transition-state theory on rev-vdW-DF2//r²SCAN+rVV10 run on amorphous HfO2 with 6.7 OH per 100 Å² of surface, reaction O-H* + Mo(NMe2)4 → O-Mo(NMe2)3* + HNMe2 (Mo(NMe2)4 = tetrakis(dimethylamido)molybdenum), 1.19 nm² cell, gas at 10 Pa (remark: this method missed its lab check on sticking probabilities; a spin crossing wasn't calculated; a structure isn't fully relaxed; its electronic state is in doubt; one patch of a glass that a learned potential made; the path was followed in a higher electronic state) finished: Arrhenius activation energy referenced to the adsorbed state at 250 °C = 0.09 eV, log10 of the first-order rate constant for reaction of the adsorbed species, in s⁻¹, at 250 °C = 12.3
optB88-vdW//r²SCAN+rVV10 run on clean Cu(111), reaction Ru(PhEt)(Et-chd) → C16H21Ru* + H* (by C-H scission; Ru(PhEt)(Et-chd) = (1-ethyl-1,4-cyclohexadiene)(ethylbenzene)ruthenium), 1.48 nm² cell (remark: r2SCAN+rVV10 missed its lab check on barriers; a lower path may exist) finished: activation barrier relative to the adsorbed state = 1.37 eV, TS energy relative to separated reactants = 0.26 eV
transition-state theory on r²SCAN+rVV10 run on clean Ru(0001), reaction C3H4F3S* → C3H4F3* + S* at a full inhibitor layer of CF3C2H4SH (bound by CF3C2H4SH → C3H4SF3* + ½ H2; 5.7 per nm²), 1.57 nm² cell (remark: this method missed its lab check on layers' densities and losses; with estimated vibrations) finished: Arrhenius E_a of the forward reaction at 250 °C = 0.88 eV, common logarithm of the preexponential factor (in s⁻¹) of the forward rate constant at 250 °C = 13.2, log10(k_f/s⁻¹) at 250 °C = 4.7, log10 of the gross forward rate per site in s⁻¹ at 250 °C, not corrected for the reverse reaction = 4.7
transition-state theory on rev-vdW-DF2//r²SCAN+rVV10 run on bare TiN(100), ZrCl4 adsorbed on a full inhibitor layer of aniline (bound by aniline → C6H6N* + ½ H2; 4.5 per nm²), less one molecule per cell,, 1.78 nm² cell (remark: not checked against measurements; its electronic state is in doubt; with estimated vibrations) finished: Arrhenius parameter E_a of molecular desorption at 250 °C = 1.17 eV, log10 k_des (k_des in s⁻¹) for desorption of the intact molecule at 150 °C = 4.3, log10 k_des (k_des in s⁻¹) for desorption of the intact molecule at 250 °C = 7.0, log10 k_des (k_des in s⁻¹) for desorption of the intact molecule at 350 °C = 8.8
transition-state theory on rev-vdW-DF2//r²SCAN+rVV10 run on amorphous Si3N4 with 4.3 × 10¹⁴ F/cm² and 4.3 × 10¹⁴ NH/cm², reaction Ru(dmbd)(CO)3 → RuC9H10O3* (in which the surface's Si-N bond parts; Ru(dmbd)(CO)3 = tricarbonyl(2,3-dimethylbutadiene)ruthenium), 1.16 nm² cell, gas at 10 Pa (remark: this method missed its lab check on sticking probabilities; its edge-sharing tetrahedra may be unusually reactive; one patch of a glass that a learned potential made; the product can fall back, so it assumes a further step that takes 1 s; the slab has a lower form; with estimated vibrations) finished: log10(r_net / s⁻¹) per site at 150 °C, competing reactions neglected = -18.4, log10(r_net / s⁻¹) per site at 250 °C, competing reactions neglected = -15.4, log10(r_net / s⁻¹) per site at 350 °C, competing reactions neglected = -13.7, log10(r_net / s⁻¹) per site at 450 °C, competing reactions neglected = -13.8
transition-state theory on ωB97M-V//r²SCAN+rVV10 run on amorphous SiO2 with 4.1 OH per 100 Å² of surface, Co(CO)3(NO) adsorbed on a full inhibitor layer of (dimethylamino)trimethylsilane (bound by SiMe3(NMe2) + H* → SiC3H9* + C2H7N; 2.8 per nm²), 1.45 nm² cell (remark: not checked against measurements; its electronic state is in doubt; one patch of a glass that a learned potential made; the slab has a lower form; with estimated vibrations) finished: log10 k_des (k_des in s⁻¹) for desorption of the intact molecule at 150 °C = 11.7, log10 k_des (k_des in s⁻¹) for desorption of the intact molecule at 250 °C = 12.7
rev-vdW-DF2//r²SCAN+rVV10 run on clean W(110), reaction AlCl3 → AlCl2* + Cl* at a full inhibitor layer of butanethiol (bound by BuSH → C4H9S* + ½ H2; 6.1 per nm²), less one molecule per cell,, 1.48 nm² cell (remark: not checked against measurements; the inhibitors move aside, over an unknown barrier; the reference layer relaxed to a lower form; the top may be a constrained point on the way into the layer) finished: TS energy relative to separated reactants = 0.48 eV
r²SCAN+rVV10 run on clean Mo(110), reaction MoO2Cl2 → MoO2Cl2* (between the inhibitors) at a full inhibitor layer of pyridine (bound by pyridine → C5H4N* + ½ H2; 4.6 per nm²), 1.54 nm² cell (remark: not checked against measurements; the inhibitors move aside, over an unknown barrier) finished: final-state energy with products adsorbed, relative to reactants at infinite separation = -3.35 eV
transition-state theory on optB88-vdW//r²SCAN+rVV10 run on amorphous Al2O3 with 7.2 OH per 100 Å² of surface, reaction WOCl4 → WOCl3* + Cl* at a full inhibitor layer of aniline (bound by aniline + OH* → C6H6N* + H2O; 4.5 per nm²), 1.11 nm² cell, gas at 10 Pa (remark: not checked against measurements; from a constrained structure, not a true saddle; one patch of a glass that a learned potential made; the slab has a lower form; with estimated vibrations) finished: log10 of the first-order rate constant for reaction of the adsorbed species, in s⁻¹, at 400 °C = -22.2